Calculated properties

Al4GaP4Sb [Cm], -1.5% biaxial strain in the (001) plane / GGA-PBE / electron band mass 0.36 m0
W2Mo2S5Se3 [Pm], +2.4% uniaxial strain along [100], other dimensions held / GFN1-xTB (tight binding) / electron band mass 0.79 m0
Na2Be2AsSb [P-6m2] / LDA / electron band mass 0.44 m0
In2Ga2AlN5 [R-3m] / GGA-PBEsol / electron band mass 0.26 m0